Calculated properties

At the MACE-MPA-0 (machine-learned potential) level, Sr2ZrRuO6 [P4/mmm] (started as P4/mmm) shows a ΔE_f of -2.62 eV atom⁻¹.
At the PBEsol level, Ti2TaVSe8 [Cmm2, No. 35] shows a ΔE_f of -0.80 eV atom⁻¹.
At the PET-OMAD-S (machine-learned potential) level, Sn3Ge4Si5 [P3m1, No. 156] shows a ΔE_f of 0.09 eV atom⁻¹.
At the PBEsol level, BeCu4O6 [R-3m, No. 166] (remark: doubtful: it includes the strain energy of another functional's geometry) shows a ΔE_f of -0.82 eV atom⁻¹.
At the SevenNet-l3i5 (machine-learned potential) level, Mo6AlIn [Pm-3] shows a ΔE_f of -0.09 eV atom⁻¹.
According to PBE, HfSiC2 [P3m1] has a ΔE_f of -0.12 eV atom⁻¹.
At the PBE+D3(BJ) level, Bi7AsSe4 [P3m1] shows a ΔE_f of -0.16 eV atom⁻¹.
At the TPSS level, MoAg [Cmmm] shows a ΔE_f of 0.50 eV atom⁻¹.
At the PBE level, TaNbN [P3m1, No. 156] (remark: doubtful: it includes the strain energy of another functional's geometry) shows a ΔE_f of -0.82 eV atom⁻¹.
According to PET-OMat-S (machine-learned potential), Zr3NbC4 [Pm-3m] has a ΔE_f of -0.83 eV atom⁻¹.
At the PBE+D3(BJ) level, PbSiPAs [R3m, No. 160] shows a ΔE_f of 0.09 eV atom⁻¹.
At the SevenNet-0 (machine-learned potential) level, W2TaN3 [Immm] shows a ΔE_f of -0.37 eV atom⁻¹.
At the RPBE level, HfZrO4 [P21/c, No. 14] shows a ΔE_f of -3.45 eV atom⁻¹.
According to PBE, GeBiSbSe4 [I-4m2, No. 119] has a ΔE_f of -0.19 eV atom⁻¹.
According to r2SCAN, TiNbCo6 [P4/mmm, No. 123] has a ΔE_f of -0.05 eV atom⁻¹.
At the revPBE level, NbCu [R-3m, No. 166] (remark: doubtful: it includes the strain energy of another functional's geometry) shows a ΔE_f of 0.24 eV atom⁻¹.